wurtzite-structure GaN containing 16.7 at.% beryllium and 16.7 at.% zirconium relative to total cations, single-domain, fully relaxed Ga32Be8Zr8N48 supercell, one special quasi-random structure by GGA-PBEsol (remark: the same calculation in r2SCAN+rVV10 missed its lab check) => piezoelectric strain coefficient d33 12.1 pm/V, piezoelectric strain coefficient d31 -4.9 pm/V, piezoelectric strain coefficient d15 -2.7 pm/V, thin-film piezoelectric coefficient d33,f along c, substrate-clamped 7.84 pm/V
wurtzite Al0.75Sc0.25N with La on 2.08% of the cation sites, stress-free, one quasi-random Al35Sc12LaN48 cell, single domain by GGA-PBEsol (remark: the same calculation in r2SCAN+rVV10 missed its lab check) => piezoelectric strain coefficient d33 17.8 pm/V, piezoelectric strain coefficient d31 -6.7 pm/V, piezoelectric strain coefficient d15 -3.8 pm/V, thin-film piezoelectric coefficient d33,f along c, substrate-clamped 10.36 pm/V
ZrO2 (polar orthorhombic, No. 29) doped with Lu and Nb on 6.25% and 6.25% of the cation sites respectively, stress-free, one Zr28Lu2Nb2O64 SQS, monodomain, 1 = long axis, 3 = polarization direction with fluorite as the nonpolar reference by DFT-LDA (remark: not checked against measurements) => piezoelectric strain coefficient d33 -3.4 pm/V, piezoelectric strain coefficient d31 -1.1 pm/V, piezoelectric strain coefficient d32 -2.8 pm/V, piezoelectric strain coefficient d15 -2.1 pm/V, piezoelectric strain coefficient d24 9.5 pm/V, thin-film piezoelectric coefficient d33,f along c, substrate-clamped -4.77 pm/V
polar orthorhombic HfO2 whose cation sites are 6.25% Gd and 3.12% Si, with 1.56% of the O sites vacant to compensate, stress-free, one Hf29Gd2SiO63 SQS, monodomain, 1 = long axis, 3 = polarization direction with fluorite as the nonpolar reference by r2SCAN+rVV10 (remark: not checked against measurements) => piezoelectric strain coefficient d33 -1.1 pm/V, piezoelectric strain coefficient d31 -0.7 pm/V, piezoelectric strain coefficient d32 -1.7 pm/V, piezoelectric strain coefficient d15 2.0 pm/V, piezoelectric strain coefficient d24 11.1 pm/V, thin-film piezoelectric coefficient d33,f along c, substrate-clamped -1.90 pm/V
polar orthorhombic (Pca21) ZrO2 with Ba on 9.38% of the cation sites and compensating vacancies on 4.69% of the O sites, stress-free, one quasi-random Zr29Ba3O61 cell, single domain, axis 1 the long one and 3 along the polarization as counted from fluorite by r²SCAN (remark: not checked against measurements; the polar phase is strongly distorted) => piezoelectric strain coefficient d33 -2.1 pm/V, piezoelectric strain coefficient d31 1.9 pm/V, piezoelectric strain coefficient d32 -3.9 pm/V, piezoelectric strain coefficient d15 6.5 pm/V, piezoelectric strain coefficient d24 7.2 pm/V, thin-film piezoelectric coefficient d33,f along c, substrate-clamped -2.83 pm/V
gallium-doped wurtzite Al0.83Sc0.17N (8.33% of cation sites), single-domain, fully relaxed Al36Sc8Ga4N48 supercell, one special quasi-random structure by DFT-LDA (remark: the same calculation in r2SCAN+rVV10 missed its lab check) => piezoelectric strain coefficient d33 11.5 pm/V, piezoelectric strain coefficient d31 -4.5 pm/V, piezoelectric strain coefficient d15 -3.2 pm/V, thin-film piezoelectric coefficient d33,f along c, substrate-clamped 7.31 pm/V
ZrO2 (polar orthorhombic, No. 29) doped with Y and Nb on 3.12% and 3.12% of the cation sites respectively, stress-free, one Zr30YNbO64 SQS, monodomain, 1 = long axis, 3 = polarization direction with fluorite as the nonpolar reference by r2SCAN+rVV10 (remark: not checked against measurements) => piezoelectric strain coefficient d33 -2.7 pm/V, piezoelectric strain coefficient d31 -3.0 pm/V, piezoelectric strain coefficient d32 -3.1 pm/V, piezoelectric strain coefficient d15 -3.0 pm/V, piezoelectric strain coefficient d24 8.8 pm/V, thin-film piezoelectric coefficient d33,f along c, substrate-clamped -4.63 pm/V
wurtzite-structure AlN containing 25 at.% magnesium and 25 at.% silicon relative to total cations, single-domain, fully relaxed Al24Mg12Si12N48 supercell, one special quasi-random structure by r2SCAN+rVV10 (remark: this method missed its lab check) => piezoelectric strain coefficient d33 5.9 pm/V, piezoelectric strain coefficient d31 -2.4 pm/V, piezoelectric strain coefficient d15 -2.6 pm/V, thin-film piezoelectric coefficient d33,f along c, substrate-clamped 4.39 pm/V